Calculated properties

Q: What does HSE06 give for polar orthorhombic (Pca21) HfO$_{2}$ with Sn on 3.12% of the cation sites (fully relaxed, one Hf$_{31}$SnO$_{64}$ special quasirandom structure (SQS), single-domain, x_1 along the long axis and x_3 along P, with P referenced to fluorite) (remark: not checked against measurements)?
A: The elastic constant C$_{44}$ is 99 GPa, the elastic constant C$_{55}$ is 87 GPa and the elastic constant C$_{66}$ is 134 GPa.

Q: What does PBE0-D3(BJ) give for the gas-phase reaction BCl3 → BCl2 + Cl (remark: not checked against measurements)?
A: The BDE_298 is 488.6 kJ mol⁻¹ and the entropy of reaction at 298 K and 1 bar is 146 J/(mol K).

Task: estimate the LC-ωPBE-D3(BJ)/SMD//B3LYP-D4 result for the aqueous cleavage of the Si-N bond of Si(OH)3-N(SiH3)2 (a cluster model of silicon nitride) by water (helped by H2SO4) (3 further explicit waters, etchant at 1 mol/L, its parts already together, associative path) (remark: this method missed its lab check).
Answer: G(product complex) − G(separated reactants) at 25 °C -1.4 kJ mol⁻¹

Task: estimate the harmonic transition-state theory on r2SCAN+rVV10//rev-vdW-DF2 result for bromine transfer from adsorbed Ta(NH)Br$_{4}$ to the N-terminated ε-TaN(10$\bar{1}$1) surface to form adsorbed Ta(NH)Br$_{3}$ (remark: the same calculation in rev-vdW-DF2 missed its lab check on barriers).
Answer: log10 of the rate constant of the forward reaction in s⁻¹ at 200 °C 11.9, log10 of the rate constant of the forward reaction in s⁻¹ at 300 °C 12.0, log10 of the rate constant of the forward reaction in s⁻¹ at 400 °C 12.0 and base-10 logarithm of the per-site reverse rate constant in s⁻¹ at 300 °C and unit coverages 1.9